Calculated properties

1. Fe$_{4}$Co$_{3}$Ni in P4/mmm, tetragonal: PET-OMat-S (machine-learned potential) (remark: without LO-TO splitting) highest phonon wavenumber at q = 0 (without LO–TO splitting) 261 cm^-1
2. In$_{4}$P$_{3}$As in I-42m, tetragonal: DFT (LDA) (remark: without LO-TO splitting) highest phonon wavenumber at q = 0 (without LO–TO splitting) 336 cm^-1
3. tetragonal HfO$_{2}$, +1.5% biaxial strain in the (001) plane: DFT-PBEsol (remark: without LO-TO splitting) highest phonon wavenumber at q = 0 (without LO–TO splitting) 654 cm^-1; vs expt.: unstrained HfO2 (monoclinic, P21/c): highest zone-centre phonon 774 cm⁻¹ (highest Raman-active mode, Raman spectroscopy)
4. BiSbSeTe$_{2}$, 2D sheet: DFT-PBE (remark: without LO-TO splitting) highest phonon wavenumber at q = 0 (without LO–TO splitting) 165 cm^-1